Calculated properties

CoFeGaRh [#47] by r2SCAN+SOC → magnetic moment 1.23 μB per atom
AgPS [Pnma] by r²SCAN → V/N 20.7 Å^3/atom
Cd5PbSSe5 [#146] by HSE06 → V/N 29.9 Å^3/atom
Ca2Ir3Si [#166] by HSE06 → compression modulus 160 GPa
NbZr [#129] by PBEsol → product of resistivity and electron mean free path along the c direction 8.922 10⁻¹⁶ Ω m²
AgPd2Pt [#123], on the lattice of MgPtPd2 by PBEsol → theoretical energy band gap 0.00 eV
ordered Mg0.5Cd0.25Hg0.25Se [#6] by MN15-L → CBM effective mass 0.17 m_e
ZnY2ScC [P4/mmm] by PET-MAD-S 1.6 (machine-learned potential) → formation energy -0.45 eV per atom
CdMg4Se6Zn [#12] by Hartree-Fock → theoretical smallest valence-to-conduction band gap at the same k-point 7.603 eV
Sb2TeZn [#160] by rVV10 → compression modulus 33 GPa
AuBaGe3 [#107] by SevenNet-l3i5 (machine-learned potential) → V/N 23.6 Å^3/atom
ordered LiTa0.5Nb0.5Se3 [#146] by PBEsol+DMFT → highest long-lived on-site d-electron moment in the paramagnetic (PM) phase 0.045 Bohr magnetons, largest instantaneous d-shell magnetic moment 1.682 Bohr magnetons
L11 AgPt by PBEsol+SOC → average DOS within approximately ±0.2 eV of the Fermi level 0.450 states/eV per atom
GaSiZr [#187] by AM05 → average DOS within approximately ±0.2 eV of the Fermi level 0.611 states/eV per atom, mean carrier speed at the Fermi energy 5.863 10⁵ m/s
chalcopyrite CuGaS2 by r²SCAN → G_H 38.54 GPa, Young's modulus (Voigt–Reuss–Hill average) 100.7 GPa, elastic modulus C11 116.7 GPa, elastic modulus C12 69.65 GPa, elastic modulus C13 71.37 GPa, elastic modulus C33 118.5 GPa
BaS3Sn [#167] by r²SCAN → CBM effective mass 1.42 m_e
Ge2Si4WZr2 [#21], on the lattice of Ta2WGe2Si4 by LDA → average DOS within approximately ±0.2 eV of the Fermi level 0.223 states/eV per atom
O4SiZn2 [#121], +1% uniaxial strain along [001], other dimensions held by PBEsol → theoretical energy band gap 2.61 eV [experiment: unstrained O4SiZn2 (willemite, R-3): band gap 5.4 eV]
C2Mo3N2Ti [#164] by HSE06 (remark: doubtful: it includes the strain energy of another functional's geometry) → formation energy -0.44 eV per atom
AsIn4N2P [#25] by MACE-MPA-0 (machine-learned potential) → V/N 21.1 Å^3/atom
Ag2CdS2Se2Sn [#6] by r2SCAN+rVV10 → alloy formation enthalpy from the Pm parent compounds Ag2CdSnS4 and Ag2CdSnSe4 9.960 meV per atom
B2 InRh, +1.6% biaxial strain in the (110) plane, other dimensions held by HISS (remark: without LO-TO splitting) → ω_max(Γ) 173 1/cm
Cd7Se3Te4 [#160] by HSE06 → formation energy -0.65 eV per atom
O4Pb2Sn [#1], +4.5% biaxial strain in the (001) plane by rVV10 → theoretical energy band gap 1.36 eV